Simulation summary

Task: estimate the r2SCAN meta-GGA result for the Te 3d core level of hexagonal GeSb2Te4 [R-3m] (reference: NiTe2, in space group 164).
Answer: binding energy relative to the valence band maximum 572.59 eV, core-level ΔE_b -0.03 eV, core-level binding energy shift due to initial-state effects -0.30 eV and core-level shift due to final-state effects 0.27 eV